First-principles data

compound	space group	case	functional	remark	electron work function [eV]
Co5Si	P4/mmm	(101) surface, 9.9 Å film	PBEsol	-	4.59
Sr2MgZn	-	(110) film, about 8 Å thick, with Tl for the outermost Mg	PBEsol	-	2.99
BiGaPt2Hf2	-	slab model of the (110) surface, roughly 9 Å in thickness, outermost Bi sites occupied by Sb	r²SCAN	-	4.16
TaWS3Se	Pm	sheet, 3 layers	r2SCAN+D3(BJ)	doubtful	5.69
Au2ZnAl2	Pmmn	(010) surface, 10.8 Å film	PBEsol	-	4.67
TaMo3C2N2	P-6m2	(11-20) surface, 4.3 Å film	PBEsol	-	4.13
ScAuGa	P63/mmc	(11-20) surface, 4.4 Å film	PBEsol	-	4.32
Ni2AgIn2	-	(0001) film, about 10 Å thick (on the ordered crystal's own axes)	PBEsol	-	4.27
Sn6Cu4AuCo(10-10) surface	P-3m1	3.5 Å thick layer	PBEsol	-	4.46
Pt2CoW(1 0 0) surface	I4/mmm	3.8 Å thick layer	HSE06	-	5.17
Al4Ni2PtRu(1 1 0) surface	P4mm	10.6 Å thick layer	HSE06	-	4.84
LaSrO4(0 1 0) surface	Cm	4.1 Å thick layer	BLYP	-	3.86
VNi2Te3	P21/m	sheet, 2 layers	rVV10	-	4.70
CoMnSe2	P-4m2	free-standing 2D crystal, 4-layer slab	r2SCAN+rVV10	doubtful: the run may have ended in a false, metastable or unconverged electronic or spin state	5.21
AlAsO4	Cmmm	(100) surface, 15.0 Å film	r2SCAN+rVV10	-	7.91
Sc6Rh5Ge	Immm	(001) surface, 6.8 Å film	HSE03	-	3.91
ordered Ba0.75Sr0.25(1 0 0) surface	C2/m	9.2 Å thick layer	r2SCAN+D3(BJ)+SOC	-	2.33
Al3Au2NiZrSc2(0 1 0) surface	Amm2	18.7 Å thick layer	PBEsol	-	3.85
InAuPdLa(11-20) surface	R3m	4.7 Å thick layer	r²SCAN	-	2.98
CuPtLa2Ge4(0 1 0) surface	Amm2	4.3 Å thick layer	N12	-	3.14
Bi2Ti	-	slab model of the (101) surface, roughly 9 Å in thickness, outermost Bi sites occupied by As	HSE06	-	4.14
CoMoTa2(1 1 0) surface	P4/mmm	8.9 Å thick layer	PBEsol	-	4.70
PdPt4Zr(0 1 0) surface	Cmcm	11.9 Å thick layer	r2SCAN+SOC	-	4.74
MoNbTi2C4(11-20) surface	R-3m	7.7 Å thick layer	r2SCAN+SOC	-	3.83
Al6GaAg2(1 0 0) surface	C2/m	12.7 Å thick layer	r2SCAN-L	-	4.03
AlZnLa(1 0 0) surface	Imm2	4.6 Å thick layer	PBEsol	-	3.56
AlCr4(1 1 0) surface	I4/m	9.0 Å thick layer	rMGGAC	-	3.87
GaRuHf(10-10) surface	P-62m	6.1 Å thick layer	TASK	-	4.05
RuRh2	I4/mmm	(001) surface, 5.7 Å film	r²SCAN	-	4.70
Ni4Pd	-	slab model of the (100) surface, ~7 Å thick ({211} of the parent cubic lattice)	r²SCAN	-	4.63
AlGaZn2Ca(1 0 0) surface	Imm2	12.2 Å thick layer	r2SCAN+rVV10	-	4.07
In3MgSr(1 0 0) surface	I-4m2	9.3 Å thick layer	SCAN+rVV10	-	3.74